Computed values

Q: What does rev-vdW-DF2 give for atomic O coadsorbed with 7.8 preadsorbed Cl atoms per nm² on Ir(111) (1.03 nm² of surface per periodic cell) (remark: this method missed its lab check on clean surfaces; the layer rearranges into a higher form than its reference, and a lower one may exist; the search may have missed a lower arrangement of the layer)?
A: The formation energy (against H2O(g) and H2(g)) is 1.35 eV and the change in adsorption energy from the clean surface (positive if weaker) is 0.90 eV.

Q: What does RPBE give for interfacial Y in the Cu(111)/N-TiN(111) coincidence interface (N-terminated TiN) (one solute per 0.66 nm² of interface, lattice-matched at 4:3 surface cells with a 30° twist, mismatch strain of -2.4% and -2.4% taken up by TiN) (remark: the same calculation in r2SCAN missed its lab check; an idealized interface, with no sites tried inside the TiN; may depend strongly on the coverage; the two sides sheared, so it depends on the coverage)?
A: The Rice-Wang change in the work of separation per solute atom (negative if embrittling) (solute on the TiN fracture surface) is -1.99 eV.

Task: estimate the DFT-r2SCAN result for the (Mg$_{\mathrm{B}}$ + H$_{\mathrm{i}}$) complex in hexagonal BN (at the experimental lattice parameters, charge state 0).
Answer: Bader charge of N (one atom 1.4 Å from the defect's centre) -2.02 e, Bader charge of N (mean over 2 atoms 1.7 Å from the defect's centre) -2.20 e, Bader charge of B (mean over 2 atoms 2.4 Å from the defect's centre) 2.22 e, Bader charge of B (mean over 2 atoms 2.6 Å from the defect's centre) 2.21 e, Bader charge of B (mean over 2 atoms 2.7 Å from the defect's centre) 2.21 e and Bader charge of N (one atom 3.2 Å from the defect's centre) -2.27 e

Q: What does DFT-r2SCAN give for an O vacancy holding one H (charge 0; as H on metal; the missing O was bonded to 1 In and 2 Ga; nearest metals Ga at 1.8 Å, Ga at 2.2 Å, In at 2.2 Å, Ga at 2.9 Å and Ga at 3.3 Å) in amorphous indium-gallium oxide (1:5 In:Ga) (remark: not checked against measurements; a learned potential made the glass; it may ionize in a larger cell; this form is never the stable one in HSE06)?
A: The standard deviation of the whole ESR pattern from In, Ga and H hyperfine splittings is 117.9 mT, the standard deviation of the whole ESR pattern from In, Ga and H hyperfine splittings (without the nucleus that adds most) is 26.0 mT and the participation ratio of the spin (as a share of a cell of about 180 atoms) is 0.027.